- CsRbK₂I₄ (space group #10): r2SCAN E_form -1.84 eV/atom
- AlB₃PNAs₂ (space group #8): r²SCAN+SOC E_form 0.00 eV/atom